Relaxed structures from a DFT study of a Si dangling bond (backed by two O and one Si) near the interface of SiO2 on Si0.75Ge0.25(110) strained to Si

They can include metastable forms and reference structures, such as a clean host or a free molecule. Learned potentials proposed many of the starting structures, and made any amorphous part.

A reaction's end (FGe24H7O74Si128), relaxed in HSE06:
234
Lattice="10.8886 0 0 0 11.5491 0 -0.1192 0.8476 31.2664" pbc="T T T"
Si 1.494 0.315 0.64
Si 1.497 4.087 0.551
Si 7.958 6.073 0.638
Si 7.929 2.157 0.655
Si 2.849 6.029 0.693
Si 1.459 7.896 0.659
Si 2.724 9.875 0.724
Si 2.894 2.201 0.788
Si 6.7 8.028 0.846
Si 8.056 9.933 0.813
Si 6.62 0.217 0.872
Si 6.681 4.13 0.854
Si -0.001 0.3 2.517
Si 9.493 2.199 2.47
Si 0.011 4.118 2.461
Si 9.49 6.021 2.468
Ge 0.011 7.948 2.579
Si 9.534 9.922 2.62
Si 4.02 6.045 2.723
Si 3.985 9.903 2.708
Si 5.341 0.246 2.799
Si 4.045 2.18 2.798
Ge 5.399 4.123 2.826
Ge 5.389 7.991 2.802
Si 1.234 0.268 4.547
Si 8.158 2.193 4.471
Si 1.282 4.162 4.489
Si 8.202 6.044 4.495
Si 6.785 0.289 4.624
Si 2.666 6.046 4.612
Si 1.298 7.942 4.619
Ge 2.643 9.901 4.648
Ge 8.185 9.903 4.604
Ge 2.608 2.199 4.651
Si 6.86 4.13 4.669
Si 6.825 7.943 4.676
Si 10.852 0.244 6.512
Ge 9.469 2.17 6.48
Ge -0.019 4.153 6.494
Si 4.085 6.044 6.507
Si 9.501 6.092 6.461
Si 5.462 0.258 6.564
Ge 4.081 2.209 6.59
Si 5.474 4.147 6.56
Si -0.023 7.982 6.558
Si 5.437 7.973 6.573
Si 4.087 9.899 6.569
Si 9.516 9.889 6.58
Ge 8.13 6.068 8.417
Ge 1.352 0.27 8.469
Si 6.801 0.268 8.487
Si 2.708 2.225 8.529
Si 8.132 2.193 8.466
Si 1.341 4.11 8.477
Si 6.782 4.105 8.493
Ge 2.723 6.055 8.476
Si 1.344 8.002 8.483
Si 6.755 8.012 8.523
Si 2.746 9.876 8.504
Si 8.154 9.901 8.495
Si 9.498 2.193 10.387
Si -0.001 4.09 10.404
Si 4.091 6.095 10.428
Ge 9.558 6.071 10.386
Si 0.033 8.028 10.443
Si 9.524 9.904 10.408
Si -0.026 11.825 10.434
Ge 5.416 11.819 10.439
Si 4.022 2.208 10.457
Ge 5.427 4.131 10.458
Si 5.441 7.995 10.477
Si 4.046 9.866 10.468
Si 8.142 2.202 12.311
Si 1.344 4.115 12.336
Si 1.364 11.81 12.346
Si 2.694 2.195 12.382
Si 6.794 4.106 12.411
Ge 2.699 6.079 12.354
Ge 8.149 6.066 12.368
Si 1.328 8.032 12.423
Si 6.751 7.999 12.435
Si 2.729 9.908 12.419
Ge 8.173 9.902 12.378
Si 6.788 11.841 12.393
Ge 9.562 2.238 14.217
Si 4.079 2.18 14.282
Si 5.441 4.086 14.331
Si 0.036 4.177 14.274
Ge 4.105 6.08 14.35
Si 9.558 6.087 14.278
Ge 0.03 11.783 14.329
Si 5.438 11.832 14.315
Si 0.009 7.992 14.384
Si 5.441 8.043 14.402
Si 4.045 9.926 14.397
Si 9.508 9.86 14.358
Si 1.472 4.108 16.136
Si 2.783 2.173 16.219
Ge 8.264 2.228 16.236
Ge 8.107 6.087 16.159
Si 8.108 9.912 16.239
Si 6.842 11.864 16.199
Si 6.781 4.112 16.25
Si 2.721 6.057 16.285
Si 1.374 11.848 16.307
Si 6.699 8.037 16.404
Si 2.722 9.924 16.387
Ge 1.277 7.989 16.459
Si 9.541 5.899 18.015
Si 4.134 2.187 18.139
Si 0.21 4.166 18.057
Si 5.545 11.863 18.123
Si 9.704 2.292 18.167
Si 5.456 4.104 18.197
Si 4.043 5.987 18.212
Si 9.422 9.985 18.159
Si 0.017 11.792 18.244
Si 4.101 10.076 18.327
Si 5.265 7.967 18.389
Si 10.612 7.962 18.405
O 8.514 5.386 19.223
H 3.243 2.16 19.335
O 8.651 2.665 19.383
O 1.05 4.328 19.475
O 8.48 10.149 19.526
O 6.436 11.8 19.511
O 6.364 3.987 19.578
O 3.137 5.925 19.582
O 0.919 11.536 19.593
O 3.411 10.699 19.71
O 6.026 7.663 19.842
Si 7.942 4.023 19.899
H 8.345 6.924 20.109
H 8.502 8.484 20.15
Si 1.921 5.304 20.431
O 8.816 7.654 20.53
Si 1.987 10.708 20.489
Si 7.381 10.904 20.453
Si 0.531 8.014 20.629
O 1.704 9.126 20.581
O 1.041 6.527 21.01
O 6.616 9.729 21.26
O 8.272 4.128 21.447
Si 6.04 8.215 21.365
O 8.062 11.893 21.524
O 2.459 4.454 21.676
F 10.646 8.537 21.921
O 1.913 11.389 21.95
O 4.554 8.309 22.009
O 6.82 7.22 22.397
O 3.046 2.046 22.576
O 4.901 3.933 22.561
Si 3.314 3.632 22.739
Si 8.681 4.596 22.919
Si 7.665 0.824 23.018
O 6.576 2.002 22.989
O 9.102 6.159 22.984
Si 2.025 0.934 23.146
O 9.916 3.709 23.439
Si 8.034 7.272 23.491
O 0.644 1.658 23.589
Si 6.043 3.395 23.585
Si 4.383 8.364 23.62
O 8.33 8.866 23.666
O 8.987 1.267 23.8
O 7.318 4.367 23.775
O 6.968 11.163 23.784
O 3.122 9.277 23.99
Si 10.172 2.287 24.17
O 4.074 6.88 24.206
H 0.343 9.47 24.25
O 2.903 4.001 24.267
O 5.734 8.97 24.284
Si 7.163 9.717 24.43
O 2.585 11.746 24.473
O 5.318 3.254 25.032
O 0.743 9.892 25.012
Si 2.321 10.236 25.013
O 7.799 6.837 25.054
Si 3.875 3.784 25.553
Si 3.574 6.694 25.741
O 10.114 2.54 25.776
O 1.976 6.931 25.854
O 7.545 9.942 25.98
O 10.257 7.114 26.142
O 9.015 4.86 26.331
O 3.99 5.227 26.279
Si 8.778 6.459 26.288
O 3.255 2.679 26.534
O 2.857 10.04 26.53
H 6.598 12.259 26.512
O 4.326 7.838 26.584
Si 0.777 7.045 26.926
Si 9.452 3.437 26.954
Si 6.732 10.895 27.02
Si 4.044 9.258 27.305
O 5.291 10.247 27.251
O 8.137 2.783 27.65
O 8.104 7.022 27.641
O 1.376 1.309 27.822
O 0.875 5.788 27.918
O 0.985 8.315 27.888
Si 2.646 2.289 27.963
O 10.479 3.607 28.194
O 7.481 10.903 28.449
O 9.871 12.033 28.575
O 2.169 3.643 28.714
O 9.672 9.436 28.742
Si 0.789 4.478 28.824
O 3.741 1.504 28.861
O 7.379 4.94 28.947
O 3.827 8.85 28.86
Si 7.461 3.345 29.011
Si 7.409 6.537 29.005
Si 0.542 12.121 28.986
O 5.94 2.832 29.102
O 5.901 7.122 29.098
Si 0.348 9.185 29.068
O 1.109 10.613 29.147
Si 8.928 10.824 29.107
Si 4.798 2.074 29.938
Si 4.75 7.969 29.862
O 8.31 2.912 30.334
O 8.299 6.975 30.301
O 0.666 1.321 30.417
O 0.548 4.853 30.38
O 0.482 8.516 30.532
O 3.778 6.964 30.68
O 8.835 10.918 30.711
O 5.501 0.916 30.815
O 3.991 3.062 30.931
O 5.503 8.984 30.867
H 3.556 10.743 30.859
H 5.584 5.018 31.008

A reaction's end (FGe24H7O74Si128), relaxed in HSE06:
234
Lattice="10.8886 0 0 0 11.5491 0 -0.1192 0.8476 31.2664" pbc="T T T"
Si 1.504 0.316 0.65
Si 1.496 4.082 0.565
Si 7.958 6.074 0.643
Si 7.932 2.154 0.661
Si 2.846 6.025 0.699
Si 1.463 7.896 0.655
Si 2.729 9.874 0.727
Si 2.9 2.201 0.8
Si 8.059 9.932 0.813
Si 6.622 0.215 0.871
Si 6.684 4.128 0.855
Si 6.7 8.027 0.851
Si 0.001 0.297 2.519
Si 9.495 2.196 2.474
Si 0.011 4.116 2.469
Si 9.491 6.02 2.47
Ge 0.01 7.948 2.571
Si 9.534 9.921 2.622
Si 4.022 6.042 2.725
Si 3.988 9.901 2.711
Si 5.344 0.243 2.8
Si 4.051 2.179 2.805
Ge 5.404 4.122 2.828
Ge 5.389 7.99 2.806
Si 1.235 0.265 4.549
Si 8.159 2.189 4.472
Si 1.284 4.159 4.493
Si 8.203 6.042 4.497
Si 6.786 0.286 4.624
Si 2.665 6.044 4.611
Si 1.297 7.939 4.61
Ge 2.642 9.898 4.647
Ge 8.185 9.9 4.606
Ge 2.608 2.196 4.653
Si 6.863 4.128 4.669
Si 6.827 7.941 4.677
Si 10.852 0.241 6.512
Ge 9.47 2.167 6.479
Ge -0.019 4.15 6.495
Si 4.086 6.042 6.502
Si 9.5 6.089 6.463
Si -0.024 7.979 6.547
Si 5.461 0.255 6.56
Ge 4.08 2.206 6.591
Si 5.473 4.144 6.556
Si 5.437 7.97 6.572
Si 4.087 9.896 6.565
Si 9.515 9.886 6.581
Ge 8.127 6.063 8.417
Ge 1.353 0.266 8.467
Si 6.799 0.265 8.481
Si 2.706 2.222 8.529
Si 8.13 2.189 8.462
Si 1.341 4.107 8.474
Si 6.781 4.101 8.487
Ge 2.723 6.052 8.468
Si 1.344 7.998 8.466
Si 6.754 8.008 8.522
Si 2.746 9.872 8.498
Si 8.151 9.898 8.495
Si 9.499 2.189 10.38
Si -0.003 4.087 10.398
Ge 5.424 4.126 10.449
Si 4.089 6.091 10.419
Ge 9.554 6.065 10.388
Si 0.027 8.024 10.417
Si 9.522 9.902 10.407
Si -0.027 11.82 10.43
Ge 5.413 11.816 10.43
Si 4.019 2.203 10.457
Si 5.441 7.99 10.475
Si 4.045 9.861 10.461
Si 8.145 2.196 12.302
Si 1.335 4.107 12.331
Ge 2.691 6.072 12.338
Si 1.358 11.805 12.343
Si 2.687 2.19 12.381
Si 6.795 4.096 12.397
Ge 8.147 6.057 12.376
Si 1.322 8.027 12.384
Si 6.755 7.996 12.431
Si 2.722 9.903 12.406
Ge 8.174 9.902 12.383
Si 6.789 11.839 12.379
Ge 9.548 2.228 14.221
Si 4.069 2.175 14.282
Si 5.438 4.074 14.308
Si 0.031 4.163 14.272
Ge 4.117 6.072 14.317
Si 9.549 6.071 14.294
Si -0.01 7.987 14.326
Ge 0.031 11.784 14.331
Si 5.432 11.832 14.291
Si 5.443 8.041 14.392
Si 4.048 9.927 14.374
Si 9.502 9.866 14.372
Si 1.476 4.098 16.127
Si 2.801 2.171 16.242
Ge 8.238 2.209 16.237
Si 6.763 4.095 16.231
Si 2.741 6.035 16.246
Ge 8.094 6.062 16.183
Si 6.801 11.848 16.192
Ge 1.331 7.981 16.323
Si 8.09 9.915 16.258
Si 1.371 11.857 16.315
Si 6.701 8.026 16.393
Si 2.73 9.938 16.361
Si 0.212 4.185 18.044
Si 9.533 5.924 18.041
Si 5.522 11.82 18.136
Si 4.156 2.182 18.177
Si 9.687 2.327 18.159
Si 5.47 4.114 18.193
Si 4.053 5.986 18.177
Si 10.66 7.977 18.177
Si 9.43 9.989 18.163
Si -0.001 11.822 18.248
Si 4.06 10.03 18.336
Si 5.279 7.957 18.367
O 8.627 5.49 19.348
H 3.252 2.156 19.363
O 8.652 2.749 19.367
O 6.409 4.103 19.55
O 1.083 4.302 19.451
O 3.139 5.944 19.541
O 6.514 11.714 19.451
O 8.606 10.091 19.616
O 0.893 11.589 19.608
O 3.284 10.504 19.724
O 6.041 7.675 19.817
Si 7.979 4.118 19.92
Si 1.929 5.316 20.393
Si 0.434 7.957 20.388
Si 7.439 10.864 20.449
Si 1.889 10.704 20.533
O 1.376 9.199 20.784
O 1.011 6.542 20.9
H 9.406 8.912 20.948
Si 6.065 8.204 21.342
O 9.935 8.166 21.261
O 6.659 9.71 21.264
O 8.248 4.1 21.482
O 8.073 11.891 21.515
O 2.483 4.537 21.674
O 4.595 8.299 22.019
O 1.939 11.432 21.963
O 6.914 7.214 22.317
O 3.026 2.11 22.525
O 4.92 3.95 22.564
Si 3.324 3.682 22.727
H 10.582 8.178 22.742
Si 8.685 4.567 22.945
Si 7.674 0.817 23.012
O 6.573 1.985 22.991
O 9.105 6.125 23.021
Si 2.063 0.977 23.155
O 9.93 3.687 23.446
Si 8.04 7.248 23.504
F 0.252 8.056 23.501
O 0.671 1.653 23.633
Si 6.046 3.381 23.592
Si 4.403 8.381 23.63
O 8.356 8.844 23.66
O 8.998 1.255 23.794
O 7.328 4.337 23.814
O 6.986 11.141 23.765
O 3.189 9.342 24.021
Si 10.183 2.269 24.185
O 4.057 6.901 24.205
O 2.909 4.027 24.259
O 5.786 8.926 24.286
Si 7.198 9.705 24.428
H 0.476 9.377 24.487
O 2.726 11.839 24.463
O 5.307 3.236 25.03
O 0.815 10.134 24.988
Si 2.406 10.344 25.027
O 7.787 6.835 25.067
Si 3.875 3.795 25.547
Si 3.564 6.701 25.739
O 10.104 2.53 25.788
O 1.965 6.913 25.866
O 7.593 9.949 25.97
O 10.246 7.12 26.186
O 9.012 4.86 26.338
O 4.006 5.238 26.269
Si 8.771 6.459 26.303
O 3.244 2.704 26.534
O 2.938 10.119 26.546
H 6.585 12.24 26.494
O 4.309 7.845 26.587
Si 0.778 7.048 26.946
Si 9.452 3.437 26.961
Si 6.769 10.887 27.017
Si 4.07 9.265 27.319
O 5.366 10.185 27.291
O 8.083 7.024 27.647
O 8.14 2.783 27.661
O 1.386 1.325 27.825
O 1.01 8.345 27.869
Si 2.651 2.309 27.966
O 0.874 5.816 27.968
O 10.485 3.617 28.194
O 7.518 10.935 28.443
O 9.893 12.05 28.593
O 2.173 3.658 28.726
O 9.697 9.45 28.739
Si 0.788 4.485 28.841
O 3.75 1.521 28.857
O 3.826 8.85 28.87
Si 7.47 3.345 29.024
O 7.396 4.941 28.966
Si 7.405 6.538 29.016
Si 0.565 12.134 28.994
O 5.946 2.843 29.116
O 5.893 7.11 29.111
Si 0.374 9.199 29.06
Si 8.954 10.836 29.114
O 1.132 10.627 29.157
Si 4.802 2.08 29.943
Si 4.746 7.965 29.87
O 8.32 2.906 30.343
O 8.297 6.987 30.306
O 0.689 1.335 30.424
O 0.538 4.837 30.402
O 0.505 8.515 30.518
O 3.773 6.96 30.686
O 8.848 10.914 30.718
O 5.502 0.916 30.816
O 3.993 3.062 30.94
O 5.502 8.979 30.875
H 3.563 10.744 30.863
H 5.585 5.016 31.012
